{"compound": "Ni2TiSb", "space_group": "Fm-3m", "method": "DFT-LDA", "energy of formation [eV/atom]": -0.42}
{"compound": "FePtCuNi2", "space_group": "Pm", "system": "Pm order with 43% unlike pairs", "method": "r2SCAN meta-GGA", "remark": "doubtful: it includes the strain energy of another functional's geometry", "energy of formation [eV/atom]": 0.02}
{"compound": "Pd6BiTe2", "space_group": "I4mm", "method": "r2SCAN meta-GGA", "energy of formation [eV/atom]": -0.31}
{"compound": "KCdCO3Cl", "space_group": "P-6m2", "method": "SCAN", "energy of formation [eV/atom]": -1.67}
{"compound": "Mo2Nb4Si3Ge", "space_group": "Imma", "method": "r2SCAN meta-GGA", "energy of formation [eV/atom]": -0.53}
{"compound": "Be3Cd4S6Se", "space_group": "R3m", "method": "r2SCAN meta-GGA", "energy of formation [eV/atom]": -0.81}
{"compound": "ZnCaSSe", "space_group": "P63mc", "method": "r2SCAN meta-GGA", "energy of formation [eV/atom]": -1.43}
{"compound": "Zr3MgC", "space_group": "Pm-3m", "method": "MACE-MPA-0 (machine-learned potential)", "energy of formation [eV/atom]": -0.31}
{"compound": "NiCo2MoSi5", "space_group": "Cm", "method": "MACE-MPA-0 (machine-learned potential)", "energy of formation [eV/atom]": -0.34}
{"compound": "PbHgSTe", "space_group": "R3m", "method": "SevenNet-0 (machine-learned potential)", "energy of formation [eV/atom]": -0.22}
{"compound": "PdCu5V2", "space_group": "P-4m2", "method": "SevenNet-l3i5 (machine-learned potential)", "energy of formation [eV/atom]": 0.08}
{"compound": "ordered GeS0.25Te0.75", "space_group": "R3m", "method": "r2SCAN meta-GGA", "energy of formation [eV/atom]": -0.05}
{"compound": "Ta3Pt3Cu4", "space_group": "P3m1", "method": "r2SCAN meta-GGA", "energy of formation [eV/atom]": 0.01}
{"compound": "Zr3Ca4O10", "space_group": "I4/mmm", "method": "SevenNet-0 (machine-learned potential)", "energy of formation [eV/atom]": -3.08}
{"compound": "NiPt2Zr3Ge3", "space_group": "P3m1", "method": "HSE06 hybrid DFT", "energy of formation [eV/atom]": -1.09}
{"compound": "Ga2Si2O7", "space_group": "C2/m", "method": "TPSS", "energy of formation [eV/atom]": -2.38}